TbIr2P (P2_1/c, #14), spin-restricted
functional: DFT (r2SCAN)
calculated density: 13.96 g/cm³
total DOS at the Fermi energy: 0.495 per eV per atom

WPd3 (P6_3/mmc, #194)
functional: DFT (r2SCAN)
atomic volume: 14.9 Å³ per atom

Ba3Sr3Ga2N6 (P-6, #174)
functional: hybrid DFT (HSE06)
theoretical smallest direct band-gap energy Eg,dir: 1.16 eV

K6Mo2O9 (P-3m1)
functional: DFT (r2SCAN)
modulus of rigidity (G): 11 GPa
Young modulus: 29 GPa

ordered Ga0.25Al0.75Te(10-17) slab (P3m1, #156)
functional: r2SCAN+rVV10
remark: may be polar
surface energy: 0.47 J/m²

RbTlGaAlS4 (C2/c, #15)
functional: hybrid DFT (HSE06)
theoretical smallest direct band-gap energy Eg,dir: 3.35 eV
theoretical Eg (with SOC): 3.18 eV

La12PuW5O36 (P-1, #2)
functional: DFT (r2SCAN)
largest site-resolved magnetic moment: 1.97 μB
Js: 0.03 T

TlLa3O5 (R-3m, #166)
functional: DFT (r2SCAN)
theoretical smallest direct band-gap energy Eg,dir: 2.21 eV

Sr8Al12SnO24 (Pm-3m, #221)
functional: hybrid DFT (HSE06)
theoretical VBM–CBM gap: 1.54 eV

SrBi12Sc10ZrO36 (P1, #1)
functional: r2SCANh
atomic volume: 13.9 Å³ per atom

Li12Hg5CdSi6O24 (Pm, #6)
functional: DFT (r2SCAN)
atomic volume: 11.1 Å³ per atom

MgMoB4 (Cmcm)
functional: DFT (r2SCAN)
modulus of rigidity (G): 221 GPa
Young modulus: 505 GPa

Cu3ScO6(001) slab (C2/m, #12)
functional: r2SCAN+U+rVV10
ionization potential: 7.20 eV

ZrTi2O6 (Pnma)
functional: hybrid DFT (HSE06)
theoretical VBM–CBM gap: 4.56 eV

Cs2Ge2SiO7(211) slab (Pmn2_1, #31)
functional: r2SCAN+rVV10
remark: perhaps lowered by a distortion
surface energy: 0.77 J/m²

Nb7C6 (C2/m), (102) surface
functional: DFT (r2SCAN)
vacuum work function: 3.63 eV

Zr3Si4Se (I-4m2)
functional: DFT (r2SCAN)
calculated density: 5.46 g/cm³
decomposition energy (negative if stable): 9 meV atom⁻¹
cohesive energy per atom: 5.72 eV/atom
total DOS at the Fermi energy: 0.28 per eV per atom

Sr2C3(100) slab (C2/m, #12)
functional: r2SCAN+rVV10
surface energy: 0.90 J/m²

Mg2Pd9Be7 (Cmmm, #65)
functional: DFT (r2SCAN)
atomic volume: 12.2 Å³ per atom

ThTaMoO6 (Pc)
functional: r2SCAN+U+rVV10
theoretical VBM–CBM gap: 2.44 eV

TiSi2O6 (P4_32_12, #96)
functional: hybrid DFT (HSE06)
theoretical smallest direct band-gap energy Eg,dir: 6.30 eV
calculated density: 2.39 g/cm³
decomposition energy (negative if stable): 37 meV atom⁻¹

GeSbS3 (R-3, #148)
functional: hybrid DFT (HSE06)
theoretical smallest direct band-gap energy Eg,dir: 1.95 eV
theoretical Eg (with SOC): 1.78 eV

Tb2Fe2NiSi5(021) slab (Ibam, #72)
functional: DFT (r2SCAN)
surface energy: 1.57 J/m²

CsLi4AlAs2S (Cmce, #64)
functional: r2SCAN+rVV10
atomic volume: 20.4 Å³ per atom